{"compound": "ZrO2:(La,V) in the polar Pca2₁ phase, on 3.12% and 3.12% of cation sites respectively", "system": "zero stress, single Zr30LaVO64 SQS, single domain, axis 1 ∥ long axis, axis 3 ∥ P (fluorite reference)", "method": "r²SCAN+rVV10", "remark": "not checked against measurements", "C11 [GPa]": 305, "C22 [GPa]": 365, "C33 [GPa]": 356, "C23 [GPa]": 123, "C13 [GPa]": 92, "C12 [GPa]": 119}
{"compound": "Y-doped wurtzite ZnO with Y on 12.5% of cation sites and charge-compensating vacancies on 6.25% of cation sites", "system": "zero pressure, one Zn39Y6O48 SQS, single-domain state", "method": "r²SCAN+rVV10", "remark": "not checked against measurements", "C11 [GPa]": 161, "C12 [GPa]": 102, "C13 [GPa]": 89, "C33 [GPa]": 182, "C44 [GPa]": 31}